Q: What does rev-vdW-DF2//r²SCAN+rVV10 give for the removal of one surface atom as SiBr(g) on Si0.5Ge0.5(100)-(2×1), initially with one H on each dimer atom, in which 4.9 H per nm² have been swapped for Br (1.23 nm^2 surface supercell) (remark: not checked against measurements; an upper bound; one random arrangement of the alloy)?
A: The minimum removal energy over the sites sampled, any ligands coming from the surface is 5.05 eV.

Task: estimate the rev-vdW-DF2//r²SCAN+rVV10 result for the removal of one surface atom as H2O(g) on HCl-treated Al2O3(0001) (alpha phase, bare before treatment, 2.9 molecules adsorbed per nm²) (1.37 nm^2 surface supercell) (remark: not checked against measurements; an upper bound).
Answer: minimum removal energy over the sites sampled, any ligands coming from the surface 2.62 eV

Q: What does rev-vdW-DF2//r²SCAN+rVV10 give for the removal of one surface atom as HfF4(g) on rearranged form of amorphous HfO2 with F, after adsorbing 6.7 HF per nm² (1.20 nm² cell) (remark: not checked against measurements; a rebuilt layer, which a real surface needn't reach; an upper bound; one patch of a glass that a learned potential made)?
A: The minimum removal energy over the sites sampled, any ligands coming from the surface is 2.51 eV.

Q: What does r²SCAN+rVV10 give for the removal of one surface atom as H2O(g) on HCl/anatase-TiO2(101) (coverage 2.6 nm⁻², clean starting surface) (1.16 nm^2 surface supercell) (remark: not checked against measurements; an upper bound)?
A: The minimum removal energy over the sites sampled, any ligands coming from the surface is 1.40 eV.

Q: What does RPBE//r²SCAN+rVV10 give for the removal of one surface atom as SiF(g) on 4H-SiC(0001), with one H on each top Si atom, after replacing 9.2 H per nm² by F (0.98 nm^2 surface supercell) (remark: not checked against measurements; a rebuilt layer, which a real surface needn't reach; an upper bound; on the hexagonally stacked one of this polytype's two terraces)?
A: The minimum removal energy over the sites sampled, any ligands coming from the surface is 8.38 eV.

Task: estimate the r²SCAN+rVV10 result for the removal of one surface atom as Cu(g) on Cl-covered Cu(110) at a coverage of 11.2 Cl atoms/nm², starting from the clean surface (0.72 nm^2 surface supercell) (remark: not checked against measurements; a rebuilt layer, which a real surface needn't reach; an upper bound).
Answer: minimum removal energy over the sites sampled, any ligands coming from the surface 4.52 eV

Q: What does r²SCAN+rVV10 give for the removal of one surface atom as AlO(g) on O-covered Al(110) at a coverage of 13.3 O atoms/nm², starting from the clean surface (0.90 nm^2 surface supercell) (remark: not checked against measurements; a rebuilt layer, which a real surface needn't reach; an upper bound)?
A: The minimum removal energy over the sites sampled, any ligands coming from the surface is 7.39 eV.

Task: estimate the HSE06//r²SCAN+rVV10 result for the removal of one surface atom as GeH(g) on initially bare Ge(100), with buckled dimers (p(2×2)), after adsorbing 3.1 H per nm² (1.28 nm² cell) (remark: not checked against measurements; an upper bound).
Answer: minimum removal energy over the sites sampled, any ligands coming from the surface 5.22 eV